Calculations on Ti4GaSnN2 (space group P-6m2) with DFT-r2SCAN yield an optical reflectivity R at 450 nm of 50 %, an optical reflectivity R at 550 nm of 54 %, an optical reflectivity R at 633 nm of 54 % and an optical reflectivity R at 650 nm of 53 %.

Calculations on La3Cu9Zn2 (space group Immm) with DFT-r2SCAN yield a D(E_F) of 0.45 per eV per atom.

With r²SCAN+U, we obtain for 12R-Rb2LiFeF6 an average net Bader charge per Rb atom of 0.91 e, an average net Bader charge per Li atom of 0.92 e, an average net Bader charge per Fe atom of 2.11 e and an average net Bader charge per F atom of -0.81 e.

Calculations on Cu4 Mg1 Y5 (space group P4/mmm, #123) with DFT-r2SCAN yield a volume-specific absorption cross-section σ_abs/V of a small sphere in H₂O (400–700 nm) of 30 μm²/μm³ and a volume-specific absorption cross-section σ_abs/V of a small sphere in H₂O (700–1350 nm) of 7.1 μm²/μm³.

Calculations on Cu6 Li7 O12 (space group P-1, #2) with DFT-r2SCAN yield a net magnetic moment μ of 0.0 μ_B/atom.

With DFT-r2SCAN, we obtain for Co1 Ge1 Te1 (space group Pbca, #61) a calculated band-gap energy of 0.2 eV. When it is measured, the band gap is 0.6 eV (orthorhombic, approximate).

Calculations on C6 Hf5 Ta1 (space group C2/m, #12) with DFT-r2SCAN yield an elastic stiffness C11 of 539 GPa, an elastic stiffness C12 of 120 GPa, an elastic stiffness C13 of 126 GPa, an elastic stiffness C22 of 540 GPa, an elastic stiffness C23 of 127 GPa and an elastic stiffness C33 of 533 GPa.

Calculations on YVRh2Sb2 (space group Pmn21) with DFT-r2SCAN yield a hole effective mass along [100] of 0.62 m0 and a c-axis hole mass m_h,c of 1.0 m0.